Simulation summary

Calculations on Ag3ReO5 (R-3) with DFT-HSE06 yield a bandgap calculated with the HSE06 hybrid functional of 0.46 eV.